Within DFT (r2SCAN), Ti5Ga3 in I4/mcm is found to have a nearest neighbours (Ga–Ga) of 2.48 Å, a nearest neighbours (Ti–Ti) of 2.48 Å and a nearest neighbours (Ti–Ga) of 2.67 Å. NbRuIrPt in Pmmm was studied in DFT (r2SCAN), where its nearest neighbours (Ir–Pt) equals 2.74 Å and its nearest neighbours (Nb–Ru) equals 2.74 Å. monoclinic WO(PO4) in C2/c was studied in r²SCAN+U, where its nearest neighbours (P–O) equals 1.53 Å and its nearest neighbours (W–O) equals 1.89 Å. orthorhombic Sr5CaAs4 in Immm was studied in r²SCAN+rVV10, where its nearest neighbours (Sr–As) equals 3.01 Å and its nearest neighbours (Ca–As) equals 3.07 Å. Within DFT (r2SCAN), orthorhombic RbNa2LiF4 in Cmcm is found to have a nearest neighbours (Li–F) of 1.81 Å, a nearest neighbours (Na–F) of 2.25 Å and a nearest neighbours (Rb–F) of 2.81 Å. Within DFT (r2SCAN), trigonal SrPtSeO6 in P312 is found to have a nearest neighbours (Se–O) of 1.82 Å, a nearest neighbours (Pt–O) of 2.00 Å and a nearest neighbours (Sr–O) of 2.50 Å. monoclinic C10H6N2O4S2 in P21/c was studied in r²SCAN+rVV10, where its nearest neighbours (C–H) equals 1.09 Å, its nearest neighbours (C–O) equals 1.21 Å, its nearest neighbours (C–C) equals 1.34 Å, its nearest neighbours (C–N) equals 1.38 Å and its nearest neighbours (C–S) equals 1.74 Å. triclinic C12H8CdN2O3S2 in P-1 was studied in r²SCAN+rVV10, where its nearest neighbours (H–C) equals 1.08 Å, its nearest neighbours (N–C) equals 1.32 Å, its nearest neighbours (C–C) equals 1.36 Å, its nearest neighbours (O–S) equals 1.46 Å, its nearest neighbours (S–S) equals 2.06 Å and its nearest neighbours (Cd–O) equals 2.28 Å. hexagonal Y2Pd6As3 in P-62m was studied in DFT (r2SCAN), where its nearest neighbours (Pd–As) equals 2.41 Å and its nearest neighbours (Y–Pd) equals 3.00 Å. Within DFT (r2SCAN), monoclinic Sr3Ta2O8 in C2/c is found to have a nearest neighbours (Ta–O) of 1.88 Å and a nearest neighbours (Sr–O) of 2.38 Å. Within DFT (r2SCAN), trigonal BaSr10Ca6 in P-31m is found to have a nearest neighbours (Sr–Ca) of 3.90 Å, a nearest neighbours (Sr–Sr) of 4.03 Å and a nearest neighbours (Ba–Ca) of 4.25 Å. CaMg5 in P6/mmm was studied in DFT (r2SCAN), where its nearest neighbours (Mg–Mg) equals 3.03 Å and its nearest neighbours (Ca–Mg) equals 3.50 Å. monoclinic Ra2VF6 in P21/c was studied in r²SCAN+U, where its nearest neighbours (V–F) equals 2.07 Å and its nearest neighbours (Ra–F) equals 2.73 Å. Within r²SCAN+rVV10, monoclinic Ca6Bi2AsP in P21/c is found to have a nearest neighbours (Ca–P) of 2.79 Å, a nearest neighbours (Ca–As) of 2.84 Å and a nearest neighbours (Ca–Bi) of 3.20 Å. Na2IrCuH6 in P-3m1 was studied in DFT (r2SCAN), where its nearest neighbours (Ir–H) equals 1.68 Å, its nearest neighbours (Cu–H) equals 1.97 Å and its nearest neighbours (Na–H) equals 2.50 Å. NaSi17 in Fd-3m was studied in DFT (r2SCAN), where its nearest neighbours (Si–Si) equals 2.34 Å and its nearest neighbours (Na–Si) equals 3.91 Å. orthorhombic Sn2Se2S in Immm was studied in r²SCAN+rVV10, where its nearest neighbours (Sn–S) equals 2.69 Å and its nearest neighbours (Sn–Se) equals 2.75 Å. tetragonal NiPt4CuGa2 in P4/mmm was studied in DFT (r2SCAN), where its nearest neighbours (Ni–Pt) equals 2.62 Å, its nearest neighbours (Pt–Ga) equals 2.62 Å and its nearest neighbours (Pt–Cu) equals 2.64 Å. orthorhombic Sr2MgPt2 in Immm was studied in DFT (r2SCAN), where its nearest neighbours (Mg–Pt) equals 2.70 Å and its nearest neighbours (Sr–Pt) equals 3.21 Å. SrCa10Ag3 in Fm-3m was studied in DFT (r2SCAN), where its nearest neighbours (Ca–Ag) equals 3.19 Å and its nearest neighbours (Sr–Ca) equals 3.81 Å. Within DFT (r2SCAN), hexagonal Hf4GaC2S in P-6m2 is found to have a nearest neighbours (Hf–C) of 2.27 Å, a nearest neighbours (Hf–S) of 2.65 Å and a nearest neighbours (Hf–Ga) of 2.93 Å. Within DFT (r2SCAN), PtSi64 in R-3m is found to have a nearest neighbours (Si–Si) of 2.32 Å and a nearest neighbours (Pt–Si) of 2.40 Å. Within r²SCAN+rVV10, InCmCl6 in C2 is found to have a nearest neighbours (In–Cl) of 2.52 Å and a nearest neighbours (Cm–Cl) of 2.71 Å. MoFe4Ni in F-43m was studied in DFT (r2SCAN), where its nearest neighbours (Fe–Fe) equals 2.34 Å, its nearest neighbours (Fe–Ni) equals 2.74 Å and its nearest neighbours (Mo–Fe) equals 2.74 Å.